Compound & System & Method & Remark & log10 of the uptake rate ratio of Pt(111) to SiO2 at 250 °C & log10 of the uptake rate ratio of Pt(111) to SiO2 at 400 °C \\
\hline
bare Pt(111) surface relative to amorphous SiO2 with 4.1 OH nm⁻² & initial uptake of MoCl5 after the inhibitor trimethoxy(propyl)silane (100 Pa; a full layer wherever it stays), precursor gas at 10 Pa & transition-state theory on rev-vdW-DF2//r²SCAN+rVV10 (no better than guessing on published processes) & this method missed its lab check on sticking probabilities; first steps on ideal surfaces, not a film's selectivity; one patch of a glass that a learned potential made; the slab has a lower form; this approach missed its lab check on selectivity; uptake on Pt(111) is rough; uptake on SiO2 may be too low & 2.0 & 2.5 \\